Within vdW-DF3-opt2, niobium oxide dibromide (C2) is found to have a computed minimum vertical gap of the isolated monolayer minus its band gap of 0.14 eV, an ionisation energy of a free-standing layer of 5.90 eV, a vacuum potential step across an isolated monolayer of 0.00 eV, a computed band gap shift of the free-standing single layer relative to the bulk of 0.06 eV and a net sheet magnetisation of a free-standing layer of 0 μB per nm².
Within r2SCAN+rVV10, metaboric acid (Cmc21) is found to have a computed minimum vertical gap of the isolated monolayer minus its band gap of 0.00 eV, an ionisation energy of a free-standing layer of 7.99 eV, a vacuum potential step across an isolated monolayer of 0.00 eV, a computed band gap shift of the free-standing single layer relative to the bulk of -1.53 eV and a net sheet magnetisation of a free-standing layer of 0 μB per nm².